Calculated properties

Ir(111) with 1.0 F per nm² on its terrace, etch step *Ir + *F → IrF(g) (the Ir is an adatom, and takes F from the terrace), 1.02 nm² cell
functional: rev-vdW-DF2//r2SCAN+rVV10
remark: not checked against measurements; another form of the site takes a further ligand with no barrier; its electronic state is in doubt
reaction energy with the products still adsorbed: -0.16 eV
energy of reaction forming the adsorbed product, lowest-energy structure found: -1.42 eV

pristine W(110), reaction Hf(NMe2)4 → Hf(NMe2)3* + NMe2* (Hf(NMe2)4 = tetrakis(dimethylamido)hafnium) at a full inhibitor layer of butanal (bound by butanal → C4H7O* + ½ H2; 4.0 per nm²), 1.48 nm² cell
functional: r2SCAN+rVV10
remark: not checked against measurements; the inhibitors move aside, over an unknown barrier
energy of the adsorbed products relative to the separated reactants: 0.44 eV

Si3N4 (amorphous, surface F: 4.3 nm⁻², surface NH: 4.3 nm⁻²), etch step F2(g) → F (on a further H) + F (on a further N), with the surface's N-H parted, which frees HF (the first reaction of F2 near the Si-N back bond of (*N)SiF3; once the site has reacted with 2 HF), at a site with one Si that starts bonded to F at 1.57, F at 1.58, F at 1.58 and N at 1.67 Å, 1.16 nm² cell
functional: r2SCAN+rVV10
remark: not checked against measurements; its edge-sharing tetrahedra may be unusually reactive; one patch of a glass that a learned potential made; one site of one small amorphous model; the surface is metastable, as it has a lower form
E(product) − E(separated reactants): -1.56 eV

a-HfO2 (6.7 OH/nm²), reaction O-H* + Hf(NEtMe)4 → O-Hf(NEtMe)3* + HNEtMe (Hf(NEtMe)4 = tetrakis(ethylmethylamido)hafnium) at a full inhibitor layer of butanethiol (bound by BuSH + OH* → C4H9S* + H2O; 3.3 per nm²), 1.19 nm² cell
functional: HSE06-D3(BJ)//r2SCAN+rVV10
remark: not checked against measurements; a surface atom is drawn up, over an unknown barrier; one patch of a glass that a learned potential made; the separated products may be too high
ΔE_r for non-interacting reactants going to non-interacting products: -0.45 eV

the reaction CH3C(CH3)CHC(CH3)CH3* → Hdmpd* + H* on Ru(10-11), Hdmpd: 2,4-dimethyl-1,3-pentadiene
functional: r2SCAN+rVV10//rev-vdW-DF2
remark: not checked against measurements
energy change of the surface reaction, each species adsorbed on its own: -0.78 eV

bare Mo(110), reaction SiCl4 → SiCl3* + Cl* (dissociative adsorption), 1.12 nm² cell
functional: RPBE//r2SCAN+rVV10
remark: not checked against measurements; other bonds change too
energy of the product relative to the separated reactants: -3.92 eV

reaction Rh(EtCp)(chd)* → Rh(cyclo[CH2CHCHCHCHCH])(EtCp)* + H* on Rh(211), chd: 1,3-cyclohexadiene
functional: rev-vdW-DF2
remark: this method puts whole depositions too far uphill; a bond is so stretched that an adsorbate may be little more than its pieces
energy change of the surface reaction, each species adsorbed on its own: -1.68 eV

loss of one H atom from adsorbed CH3N(CH2)CHC(CH2)O to the Cu(111) surface, leaving CH2N(CH2)CHC(CH2)O* and H*
functional: rev-vdW-DF2
remark: not checked against measurements
energy change of the surface reaction, each species adsorbed on its own: 0.58 eV

reaction COOH* → CO* + OH* on Mo/Si-terminated tetragonal MoSi2(110)
functional: RPBE//rev-vdW-DF2
remark: not checked against measurements
energy change of the surface reaction, each species adsorbed on its own: -1.25 eV

the reaction SiCl2F2* → SiCl2F* + F* on Ni-terminated δ-Ni2Si(100) (axes b < a < c)
functional: r2SCAN+rVV10//rev-vdW-DF2
remark: not checked against measurements
energy change of the surface reaction, each species adsorbed on its own: -0.07 eV

a-SiO2 (4.1 OH/nm²), reaction [C4H7O2]* + Ru(EtCp)2 → EtCp* + [C4H7O2]Ru(EtCp) (Ru(EtCp)2 = bis(ethylcyclopentadienyl)ruthenium) at a full inhibitor layer of butanoic acid (bound by nPrCOOH + OH* → C4H7O2* + H2O; 3.4 per nm²), 1.45 nm² cell
functional: optB88-vdW//r2SCAN+rVV10
remark: not checked against measurements; one patch of a glass that a learned potential made; the by-product is still bonded; the slab has a lower form
E(intermediate with bound byproduct) − E(separated reactants): 1.72 eV

decomposition of adsorbed C2H5 to adsorbed CH3 and adsorbed CH2 on Hf/N-terminated HfN(100)
functional: r2SCAN+rVV10//rev-vdW-DF2
remark: not checked against measurements; the program warned about an electronic state
energy change of the surface reaction, each species adsorbed on its own: 0.14 eV

the reaction AlFI3* → AlFI2* + I* on Al/Rh-terminated RhAl(110)
functional: RPBE//rev-vdW-DF2
remark: this method puts whole depositions too far uphill; an adsorbate has partly split; a bond is so stretched that an adsorbate may be little more than its pieces
energy change of the surface reaction, each species adsorbed on its own: -0.39 eV

a-Al2O3 (7.2 OH/nm²), reaction O-H* + MoO2Cl2 → O-MoO2Cl* + HCl at a full inhibitor layer of trichloro(propyl)silane (bound by Si(nPr)Cl3 + H* → SiC3H7Cl2* + HCl; 2.7 per nm²), less one molecule per cell,, 1.11 nm² cell
functional: HSE06-D3(BJ)//r2SCAN+rVV10
remark: not checked against measurements; one patch of a glass that a learned potential made; the slab has a lower form
energy of the adsorbed products relative to the separated reactants: -1.10 eV
ΔE_r for non-interacting reactants going to non-interacting products: -0.56 eV

SiH2* ⟶ SiH* + H* at the Si-terminated (011) facet of PtSi (lattice constants b < a < c)
functional: rev-vdW-DF2
remark: not checked against measurements
energy change of the surface reaction, each species adsorbed on its own: -0.39 eV

reaction AlCpI2* → AlCpI* + I* on Al-terminated θ-CuAl2(001)
functional: RPBE//rev-vdW-DF2
remark: this method puts whole depositions too far uphill; an adsorbate has partly split
energy change of the surface reaction, each species adsorbed on its own: 0.09 eV

TaN(10-11) surface reaction Ta(NH3)I4* → Ta(NH2)I4* + H* (ε phase, N-terminated slab)
functional: rev-vdW-DF2
remark: this method puts whole depositions too far uphill
energy change of the surface reaction, each species adsorbed on its own: -1.25 eV

reaction SiBr2N(CH3)2* → SiBrN(CH3)2* + Br* on Si-terminated ZrSi2(021) (axes c < a < b)
functional: RPBE//rev-vdW-DF2
remark: not checked against measurements
energy change of the surface reaction, each species adsorbed on its own: -0.79 eV

otherwise clean Ge(001)-(2×1) surface, reaction PH2* → PH* + H* (decomposition of an adsorbed fragment; the group's H moves to a surface Ge atom that is two bonds from its site, and its P atom bonds to a surface Ge atom that is two bonds from its site) at the two atoms of one dimer (Ge-PH2 and Ge-H), 2.56 nm² cell
functional: HSE06-D3(BJ)//r2SCAN+rVV10
remark: not checked against measurements; a bare dimer is flat rather than buckled in some state
ΔE_rxn: 0.62 eV
reaction energy to the product, at the best site found: 0.02 eV

Al(CH3CH(CH2)CH3)I dissociation to Al(CH3CH(CH2)CH3) + I on γ-TiAl(110) (Al-terminated, all species adsorbed)
functional: r2SCAN+rVV10//rev-vdW-DF2
remark: this method puts whole depositions too far uphill; the slab's lower magnetic state isn't used
energy change of the surface reaction, each species adsorbed on its own: 0.01 eV

otherwise clean Si(001)-2×1, reaction SiH2Cl* → SiH2* + Cl* (decomposition of an adsorbed fragment; the group's Cl moves to a surface Si atom that is two bonds from its site, and its Si atom bonds to a surface Si atom that is bonded to its site) at neighbouring atoms of two dimers in one row (Si-SiH2Cl and Si-Cl), 2.36 nm² cell
functional: r2SCAN+rVV10
remark: not checked against measurements
reaction energy to the product, at the best site found: -0.98 eV

clean GaN(10-10) with one Sc atom substituted at the nearest same-type surface site not bonded to the reaction site, reaction NH3(g) → NH2* + H* (dissociative adsorption; NH2 goes to the Ga atom and H to the N atom) at two bonded surface atoms (bare Ga and bare N), 1.32 nm² cell
functional: HSE06-D3(BJ)//r2SCAN+rVV10
remark: not checked against measurements
energy of the product relative to the separated reactants: -2.86 eV

reaction Ir(acac)3* → Ir(acac)2* + acac* on Si-terminated IrSi(011) (axes b < a < c), acac: acetylacetonate
functional: optB88-vdW//rev-vdW-DF2
remark: this method puts whole depositions too far uphill
energy change of the surface reaction, each species adsorbed on its own: -3.14 eV

step AlI* + H* ⟶ HI* + Al* on the mixed Al/Sc-terminated Al3Sc(111) slab
functional: RPBE//rev-vdW-DF2
remark: this method puts whole depositions too far uphill
energy change of the surface reaction, each species adsorbed on its own: 1.76 eV